Computed values

## HfO$_2$:Ca (Pca2₁, 6.25% cation-site substitution, 3.12% of O sites vacant for charge balance), one Hf$_{30}$Ca$_2$O$_{62}$ quasi-random supercell as a single-domain (001) film, equibiaxial strain of -2%, Voigt axes set with 1 on the long axis and 3 on the polarization vector counted from the fluorite structure
GGA-PBEsol results
remark: not checked against measurements
C11: 405 GPa
C22: 368 GPa
C33: 399 GPa
C23: 144 GPa
C13: 140 GPa
C12: 188 GPa

## HfO$_2$:Y (Pca2₁, 12.5% cation-site substitution, 3.12% of O sites vacant for charge balance), one Hf$_{28}$Y$_4$O$_{62}$ quasi-random supercell as a single-domain (111) film, equibiaxial strain of +2%, Voigt axes set with 1 on the long axis and 3 on the polarization vector counted from the fluorite structure
DFT-LDA results
remark: not checked against measurements; the polar phase is strongly distorted
C11: 321 GPa
C22: 384 GPa
C33: 387 GPa
C23: 130 GPa
C13: 105 GPa
C12: 132 GPa